Simulation summary

GaN, lithium incorporated on the gallium sublattice (Li_Ga), charge +1, spin 3/2, about Cs symmetry, nucleus: Ga with 4 N at 1.93 to 1.95 Å, 1.95 Å from the atom with the most spin, mean of 2 alike by PBEsol on HSE06 geometries (remark: a lower, rearranged state exists; the ground state is unsure) → ⁶⁹Ga quadrupolar coupling constant C_Q 8.91 MHz, integrated spin magnetization in the atom's Voronoi volume 0.000 electrons